First-principles data

Q: What does GGA-PBEsol give for a (010)-oriented surface of CuSe2 in #58 (9.2 Å film)?
A: The workfunction is 5.1 eV.

Task: estimate the GGA-PBE result for the (110) surface of Ti2CN in P4/mmm (8.5 Å film).
Answer: workfunction 3.6 eV

Q: What does GGA-PBEsol give for a 2D sheet of TaNbS2Se2?
A: The workfunction is 5.0 eV.

Q: What does GGA-PBE give for a thin (10-10)-oriented layer of TaNb2N3 (about 7 Å thick ({11-20} on the underlying hexagonal axes), with C for the outermost N)?
A: The workfunction is 4.2 eV.